Calculated properties

## reaction Si2H6* → 2 SiH3* on Co/Si-terminated CoSi(100) precovered with 1.9 (Cp) per nm², lateral cell area: 1.56 nm²
harmonic transition-state theory on RPBE//rev-vdW-DF2 results
remark: it may split as it lands
decadic logarithm of the forward rate coefficient in s⁻¹ at 200 °C: 5.7
decadic logarithm of the forward rate coefficient in s⁻¹ at 300 °C: 6.9
decadic logarithm of the forward rate coefficient in s⁻¹ at 400 °C: 7.7